r2SCAN molecular dynamics predicts that a primary Se recoil in tungsten diselenide (WSe<sub>2</sub>) (2H phase, CN = 3 (W), 150-atom supercell, T = 0 K, r2SCAN+rVV10 lattice parameters, v₀ ∥ [0.8 -1 0.2 -0.14], 60° from a bond axis, miss distance 1.5 Å to the Se atom 3.0 Å ahead) has a maximum kinetic energy of any atom other than the PKA at a recoil energy of 6.91 eV of 1.3 eV, a maximum kinetic energy of any atom other than the PKA at a recoil energy of 9.95 eV of 1.3 eV, a maximum kinetic energy of any atom other than the PKA at a recoil energy of 11.9 eV of 1.5 eV, a maximum kinetic energy of any atom other than the PKA at a recoil energy of 14.3 eV of 1.4 eV and a maximum kinetic energy of any atom other than the PKA at a recoil energy of 17.2 eV of 1.8 eV.

r2SCAN molecular dynamics predicts that a primary N recoil in disilicon dinitride oxide (Si<sub>2</sub>N<sub>2</sub>O) (sinoite structure with c < b < a, coordination 3 Si, 200-atom supercell at 0 K, recoil ≈3° away from [010], 26° from the nearest bond vector, path missing the N atom 2.8 Å ahead by 0.6 Å) has a maximum kinetic energy of any atom other than the PKA at a recoil energy of 11.9 eV of 3.5 eV, a maximum kinetic energy of any atom other than the PKA at a recoil energy of 14.3 eV of 4.2 eV, a maximum kinetic energy of any atom other than the PKA at a recoil energy of 17.2 eV of 5.1 eV, a maximum kinetic energy of any atom other than the PKA at a recoil energy of 20.6 eV of 6.1 eV, a maximum kinetic energy of any atom other than the PKA at a recoil energy of 24.8 eV of 7.4 eV and a maximum kinetic energy of any atom other than the PKA at a recoil energy of 27.1 eV of 8.0 eV.

r2SCAN molecular dynamics predicts that a primary Ga recoil in gallium antimonide (GaSb) (#216) (PKA bonded to 4 Sb, 144-atom supercell, T = 0 K, recoil about 3° off [111] and 3° from the direction to a bonded neighbor, impact parameter 0.1 Å with the Sb atom 2.6 Å ahead) (remark: the pseudopotentials are a few % off in the closest collision) has a maximum kinetic energy of any atom other than the PKA at a recoil energy of 13.1 eV of 9.4 eV and a maximum kinetic energy of any atom other than the PKA at a recoil energy of 14.3 eV of 10.4 eV.

r2SCAN molecular dynamics predicts that a primary In recoil in ordered In<sub>0.5</sub>Ga<sub>0.5</sub>As (CuAu-ordered zinc blende, PKA bonded to 4 As, 144-atom supercell, 0 K, recoil ≈3° off [-1-1-1], 67° from the nearest bond direction, impact parameter 2.1 Å to the As atom 4.3 Å ahead) has a maximum kinetic energy of any atom other than the PKA at a recoil energy of 6.91 eV of 2.4 eV, a maximum kinetic energy of any atom other than the PKA at a recoil energy of 8.29 eV of 0.2 eV and a maximum kinetic energy of any atom other than the PKA at a recoil energy of 9.95 eV of 0.4 eV.

r2SCAN molecular dynamics predicts that a recoiling N atom in GaN (P63mc) (wurtzite structure, bonded to 4 Ga, 192-atom cell at 0 K, kicked about 3° off the line of one of its bonds, towards that neighbour, 3° from pointing at a bonded neighbour, 71° from the c axis, on a line that passes 0.1 Å from the Ga atom 1.9 Å ahead) has a maximum kinetic energy of any atom other than the PKA at a recoil energy of 29.7 eV of 12.7 eV.

r2SCAN molecular dynamics gives a primary Sb recoil in antimony telluride (Sb<sub>2</sub>Te<sub>3</sub>) (tetradymite structure, 6-fold coordinated by Te, 140-atom supercell at 0 K, r2SCAN+rVV10 lattice constants, recoil ~3° from [11-20] and 43° from a bond direction, impact parameter 0.2 Å with the Sb atom 4.3 Å ahead) a maximum kinetic energy of any atom other than the PKA at a recoil energy of 6.91 eV of 1.7 eV, a maximum kinetic energy of any atom other than the PKA at a recoil energy of 7.57 eV of 1.9 eV and a maximum kinetic energy of any atom other than the PKA at a recoil energy of 8.29 eV of 2.0 eV.